{"compound": "InGaZnO4 in the amorphous phase", "system": "In atom (with a share of the trapped electrons; neighbours O at 2.13, 2.19, 2.20 and 2.51 Å; nearest metal Zn at 2.75 Å; 3.85 Å from the defect) at an O vacancy holding one H (charge -1; as H on metal; the missing O was bonded to 1 Ga and 2 Zn; nearest metals Ga at 1.7 Å, Zn at 1.9 Å, Zn at 2.1 Å, Ga at 3.2 Å and Ga at 3.6 Å)", "method": "DFT-r2SCAN", "remark": "not checked against measurements; a learned potential made the glass; it may ionize in a larger cell; metals trap two of the electrons, and in HSE06 such forms are almost never as stable as charge +1; without the cell's charged background, about 0.2 eV higher per unit of positive charge; with the core hole its sign may differ", "initial-state In 1s core-level binding energy shift relative to the In average in the defect-free film [eV]": -0.24, "In 1s binding energy shift in the initial-state approximation, relative to the same atom without the defect [eV]": -0.17}